Computed values

DFT-HSE06 gives interstitial C in diamond cubic Si (Fd-3m) (charge +1, spin 1/2, about C2v symmetry, nucleus: Si with 4 Si at 2.29 to 2.36 Å, 3.39 Å from the atom with the most spin, mean of 2 alike) an atomic spin population (Voronoi partitioning) of 0.041 electrons, a PAW-sphere s spin population of the atom of 0.004 electrons, a p-projected spin magnetization within the atom's PAW sphere of 0.018 electrons and a d-orbital spin population in the atom's PAW sphere of 0.001 electrons. PBEsol on HSE06 geometries gives P on N's site in beta-Si3N4 (P63/m) (charge +1, spin 1/2, on the N site with 3 Si at a mean 1.73 Å, about C3h symmetry, nucleus: Si with 3 N at 1.70 to 1.71 Å and 1 P at 2.12 Å, 2.12 Å from the atom with the most spin, mean of 3 alike) (remark: this charge is never the stable one) an atomic spin population (Voronoi partitioning) of 0.013 electrons. DFT-HSE06 predicts that Fe_Si in 4H-carborundum (4H polytype, charge +2, spin 1, on the hexagonal site of Si, about C3v symmetry, nucleus: Si with 4 C at 1.87 to 1.92 Å, 3.11 Å from the atom with the most spin, mean of 9 alike) (remark: may be spin-contaminated) has an atomic spin population (Voronoi partitioning) of 0.011 electrons, a PAW-sphere s spin population of the atom of 0.003 electrons, a p-projected spin magnetization within the atom's PAW sphere of 0.007 electrons and a d-orbital spin population in the atom's PAW sphere of -0.002 electrons. r2SCAN on HSE06 geometries gives Ti_Hf in monoclinic hafnium dioxide (charge -1, spin 1/2, about C1 symmetry, nucleus: Hf with 7 O at 2.04 to 2.29 Å, 3.22 Å from the atom with the most spin) an atomic spin population (Voronoi partitioning) of 0.001 electrons. DFT-HSE06 gives a Ga_Si-B_Si pair in α-quartz silicon(IV) oxide (charge -1, spin 1/2, about C1 symmetry, nucleus: Si with 4 O at 1.59 to 1.63 Å, 3.77 Å from the atom with the most spin) an atomic spin population (Voronoi partitioning) of 0.000 electrons.